r2SCAN run on BiGaO3 (space group Pmc21) finished: shear modulus = 57.2 GPa, Young's modulus = 145 GPa, Poisson ratio = 0.27, density = 8.44 g/cm³, hydrostatic bulk modulus = 95.2 GPa, universal anisotropy index = 0.70
r2SCAN+U run on tetragonal NiFeGaO4 (space group P4122, no. 91) finished: shear modulus = 85.1 GPa, Young's modulus = 224 GPa, Poisson ratio = 0.32, density = 5.71 g/cm³, hydrostatic bulk modulus = 205 GPa, universal anisotropy index = 0.21
r2SCAN+rVV10 run on orthorhombic C4H4CuN3O3 (space group Pnma, no. 62) finished: shear modulus = 12.8 GPa, Young's modulus = 32.7 GPa, Poisson ratio = 0.28, density = 2.27 g/cm³, hydrostatic bulk modulus = 16.0 GPa, universal anisotropy index = 8.9
r2SCAN run on orthorhombic Ca2RhPtGe4 (space group Amm2, no. 38) finished: shear modulus = 31.7 GPa, Young's modulus = 83.2 GPa, Poisson ratio = 0.31, density = 7.23 g/cm³, hydrostatic bulk modulus = 64.3 GPa, universal anisotropy index = 1.5
r2SCAN run on rhombohedral K2Zr(BO3)2 (space group R-3m, no. 166) finished: shear modulus = 40.4 GPa, Young's modulus = 103 GPa, Poisson ratio = 0.28, density = 3.37 g/cm³, hydrostatic bulk modulus = 62.5 GPa, universal anisotropy index = 5.0
r2SCAN run on tetragonal NiRh2InC (space group P4/mmm, no. 123) finished: shear modulus = 63.6 GPa, Young's modulus = 174 GPa, Poisson ratio = 0.37, density = 10.1 g/cm³, hydrostatic bulk modulus = 222 GPa, universal anisotropy index = 0.81
r2SCAN run on PbFCl-type lanthanum fluoroselenide (space group P4/nmm, no. 129) finished: shear modulus = 41.3 GPa, Young's modulus = 107 GPa, Poisson ratio = 0.30, density = 6.35 g/cm³, hydrostatic bulk modulus = 87.7 GPa, universal anisotropy index = 0.25
r2SCAN run on hexagonal MgFe2 (space group P63/mmc, no. 194) finished: shear modulus = 55.9 GPa, Young's modulus = 141 GPa, Poisson ratio = 0.26, density = 5.20 g/cm³, hydrostatic bulk modulus = 96.3 GPa, universal anisotropy index = 0.02
r2SCAN run on hexagonal Ti4SiC2As (space group P-6m2, no. 187) finished: shear modulus = 116 GPa, Young's modulus = 285 GPa, Poisson ratio = 0.23, density = 5.05 g/cm³, hydrostatic bulk modulus = 174 GPa, universal anisotropy index = 0.26
r2SCAN+rVV10 run on monoclinic Cu(IO3)2·2H2O (space group P21/c, no. 14) finished: shear modulus = 23.0 GPa, Young's modulus = 56.8 GPa, Poisson ratio = 0.23, density = 4.42 g/cm³, hydrostatic bulk modulus = 33.1 GPa, universal anisotropy index = 1.5
r2SCAN+U run on monoclinic CrTaMoO6 (space group C2/c, no. 15) finished: shear modulus = 89.5 GPa, Young's modulus = 237 GPa, Poisson ratio = 0.33, density = 7.15 g/cm³, hydrostatic bulk modulus = 226 GPa, universal anisotropy index = 0.47
r2SCAN run on Mg2CdZnS4 (space group I-42m) finished: shear modulus = 22.7 GPa, Young's modulus = 60.8 GPa, Poisson ratio = 0.34, density = 3.28 g/cm³, hydrostatic bulk modulus = 64.0 GPa, universal anisotropy index = 1.2